First-principles data

Electrons in Ag2IF·H2O (P21) was studied in r2SCAN + spin-orbit coupling, where its S (900 K, doping 1e+18 cm⁻³) equals -478 μV/K, its S (900 K, doping 1e+19 cm⁻³) equals -284 μV/K and its S (900 K, doping 1e+20 cm⁻³) equals -117 μV/K.
Within HSE06 + spin-orbit coupling, positive charge carriers (holes) in Al2BaSe4 (Cccm, orthorhombic) is found to have a S (900 K, doping 1e+18 cm⁻³) of 715 μV/K, a S (900 K, doping 1e+19 cm⁻³) of 516 μV/K, a S (900 K, doping 1e+20 cm⁻³) of 320 μV/K and a S (900 K, doping 1e+21 cm⁻³) of 136 μV/K.
Electrons in the conduction band of CdCu2SiS4 (I-42m, tetragonal) was studied in r2SCAN + spin-orbit coupling, where its S (900 K, doping 1e+18 cm⁻³) equals -452 μV/K, its S (900 K, doping 1e+19 cm⁻³) equals -259 μV/K and its S (900 K, doping 1e+20 cm⁻³) equals -108 μV/K.
Within r2SCAN + spin-orbit coupling, electrons in the conduction band of ZrAg2Sr2S5 (C2/m, monoclinic) (remark: The undoped crystal's own electrons and holes change the coefficient by 10 μV/K or more up to 10¹⁸ per cm³ at 600 K and up to 10¹⁹ at 900 K, and the second set's often at heavier doping and lower temperature too. Those values hang on the gap, and on giving electrons and holes the same relaxation time. r2SCAN usually makes a gap too narrow. HSE06 gives these bands a gap of 1.16 eV) is found to have a S (900 K, doping 1e+18 cm⁻³) of -191 μV/K, a S (900 K, doping 1e+19 cm⁻³) of -379 μV/K, a S (900 K, doping 1e+20 cm⁻³) of -229 μV/K and a S (900 K, doping 1e+21 cm⁻³) of -61 μV/K.
Within HSE06 + spin-orbit coupling, holes in monoclinic Y2O3 (C2/m) is found to have a S (900 K, doping 1e+18 cm⁻³) of 846 μV/K, a S (900 K, doping 1e+19 cm⁻³) of 647 μV/K, a S (900 K, doping 1e+20 cm⁻³) of 449 μV/K and a S (900 K, doping 1e+21 cm⁻³) of 253 μV/K.
Holes in Ba2HfSnO6 (Fm-3m) was studied in HSE06 + spin-orbit coupling, where its S (900 K, doping 1e+18 cm⁻³) equals 847 μV/K, its S (900 K, doping 1e+19 cm⁻³) equals 649 μV/K, its S (900 K, doping 1e+20 cm⁻³) equals 450 μV/K and its S (900 K, doping 1e+21 cm⁻³) equals 254 μV/K.
Within r2SCAN + spin-orbit coupling, holes in B2 IrAl (Pm-3m) (remark: The undoped crystal's own electrons and holes change the coefficient by 10 μV/K or more up to 10²¹ per cm³ at 300 K, up to 10²¹ at 600 K and up to 10²¹ at 900 K, and the second set's often at heavier doping and lower temperature too. Those values, of which some even have their sign reversed, hang on the overlap, and on giving electrons and holes the same relaxation time. HSE06 gives these bands no gap) is found to have a S (900 K, doping 1e+18 cm⁻³) of -10 μV/K, a S (900 K, doping 1e+19 cm⁻³) of -10 μV/K, a S (900 K, doping 1e+20 cm⁻³) of -9 μV/K and a S (900 K, doping 1e+21 cm⁻³) of -3 μV/K.
Within r2SCAN + spin-orbit coupling, electrons in the conduction band of 4H-CdBr2 is found to have a S (900 K, doping 1e+18 cm⁻³) of -482 μV/K, a S (900 K, doping 1e+19 cm⁻³) of -287 μV/K and a S (900 K, doping 1e+20 cm⁻³) of -120 μV/K.
Within HSE06 + spin-orbit coupling, positive charge carriers (holes) in Sn2CaO4 (Imma, orthorhombic) is found to have a S (900 K, doping 1e+18 cm⁻³) of 698 μV/K, a S (900 K, doping 1e+19 cm⁻³) of 500 μV/K, a S (900 K, doping 1e+20 cm⁻³) of 305 μV/K and a S (900 K, doping 1e+21 cm⁻³) of 127 μV/K.
Positive charge carriers (holes) in Ca2GeO4 (Pnma, orthorhombic) was studied in HSE06 + spin-orbit coupling, where its S (900 K, doping 1e+18 cm⁻³) equals 835 μV/K, its S (900 K, doping 1e+19 cm⁻³) equals 636 μV/K, its S (900 K, doping 1e+20 cm⁻³) equals 438 μV/K and its S (900 K, doping 1e+21 cm⁻³) equals 242 μV/K.
Electrons in kesterite Cu2ZnSnSe4 (I-4) was studied in HSE06 + spin-orbit coupling, where its S (900 K, doping 1e+18 cm⁻³) equals -370 μV/K, its S (900 K, doping 1e+19 cm⁻³) equals -218 μV/K and its S (900 K, doping 1e+20 cm⁻³) equals -133 μV/K.
Within r2SCAN + spin-orbit coupling, positive charge carriers (holes) in NbO5As (P4/n, tetragonal) is found to have a S (900 K, doping 1e+18 cm⁻³) of 863 μV/K, a S (900 K, doping 1e+19 cm⁻³) of 665 μV/K, a S (900 K, doping 1e+20 cm⁻³) of 466 μV/K and a S (900 K, doping 1e+21 cm⁻³) of 268 μV/K.
Electrons in Li2AuTl (F-43m) was studied in r2SCAN + spin-orbit coupling (remark: The undoped crystal's own electrons and holes change the coefficient by 10 μV/K or more up to 10²¹ per cm³ at 300 K, up to 10²¹ at 600 K and up to 10²¹ at 900 K, and the second set's often at heavier doping and lower temperature too. Those values hang on the overlap, and on giving electrons and holes the same relaxation time. r2SCAN can close a real gap. HSE06 gives these bands no gap), where its S (900 K, doping 1e+18 cm⁻³) equals -1 μV/K, its S (900 K, doping 1e+19 cm⁻³) equals -1 μV/K, its S (900 K, doping 1e+20 cm⁻³) equals -1 μV/K and its S (900 K, doping 1e+21 cm⁻³) equals -1 μV/K.
Within HSE06 + spin-orbit coupling, electrons in the conduction band of CaSr2P4 (Fdd2, orthorhombic) is found to have a S (900 K, doping 1e+18 cm⁻³) of -683 μV/K, a S (900 K, doping 1e+19 cm⁻³) of -485 μV/K, a S (900 K, doping 1e+20 cm⁻³) of -291 μV/K and a S (900 K, doping 1e+21 cm⁻³) of -119 μV/K.
Within HSE06 + spin-orbit coupling, holes in Zr2TiSe6 (C2/m) is found to have a S (900 K, doping 1e+18 cm⁻³) of 107 μV/K, a S (900 K, doping 1e+19 cm⁻³) of 237 μV/K, a S (900 K, doping 1e+20 cm⁻³) of 218 μV/K and a S (900 K, doping 1e+21 cm⁻³) of 81 μV/K.
Within HSE06 + spin-orbit coupling, positive charge carriers (holes) in TaY2LaO7 (Cmcm, orthorhombic) is found to have a S (900 K, doping 1e+18 cm⁻³) of 738 μV/K, a S (900 K, doping 1e+19 cm⁻³) of 540 μV/K, a S (900 K, doping 1e+20 cm⁻³) of 343 μV/K and a S (900 K, doping 1e+21 cm⁻³) of 164 μV/K.